Calculated properties

ZrAsP (P4/nmm, no. 129) | PET-OMat-S (machine-learned potential) | atomic volume 18 Å^3/atom